First-principles data

Task: estimate the HSE result for a magnesium-on-silicon substitution in 3C-silicon carbide [F4̄3m] (ground-state structure at each charge state q) (remark: not checked against measurements).
Answer: lowest principal value of the elastic dipole (positive if it expands the crystal) (charge -1, Fermi level at the valence band top) 7.1 eV, middle principal value of the elastic dipole (positive if it expands the crystal) (charge -1, Fermi level at the valence band top) 13.4 eV and highest principal value of the elastic dipole (positive if it expands the crystal) (charge -1, Fermi level at the valence band top) 13.4 eV

Q: What does GGA-PBEsol give for an aluminum-on-cobalt substitution in B20 cobalt monosilicide [P2₁3] (remark: not checked against measurements)?
A: The lowest principal value of the elastic dipole (positive if it expands the crystal) is 9.1 eV, the middle principal value of the elastic dipole (positive if it expands the crystal) is 9.1 eV and the highest principal value of the elastic dipole (positive if it expands the crystal) is 13.0 eV.